compound, symmetry, system, method, remark, directionally averaged hole effective mass (harmonic mean) [m0], strain energy per atom [meV/atom]
ScInAlN3, C2/m, "(100) biaxial strain, ε∥ = -3.6%, ε⊥ = 0", LDA, doubtful, 0.445, 50.28